Computed values

Formula & Space group & Case & Method & Result \\
\hline
iron(II) sulfide & No. 67 & at T = 300 K & r2SCAN+rVV10 & cubic anharmonicity of the forces at classical thermal amplitudes as a percentage of the harmonic term 20; 4ph percentage of the scattering rate of heat-carrying modes 21; percentage of κ_lat carried by phonon coherences 0.00 \\
Ba3Sr3Sb2N2 & No. 194 & - & HSE06+SOC & relaxation-time-normalized electrical conductivity of the undoped crystal at 600 K 1.9e-05 ×10¹⁸ per Ω m s; relaxation-time-normalized electrical conductivity of the undoped crystal at 900 K 0.0022 ×10¹⁸ per Ω m s \\